DFT results

r2SCAN+rVV10 and r2SCAN run on MgCdTe2 in R3m finished: largest shear thickness coupling k2 = 1.2 %, largest clamped film e31f = 0.14 C/m², largest harvesting figure = 0.3 GPa
r2SCAN run on Sr₆Ta₂O₁₁ in P1 finished: largest shear thickness coupling k2 = 0.6 %, largest clamped film e31f = 0.23 C/m², largest harvesting figure = 0.37 GPa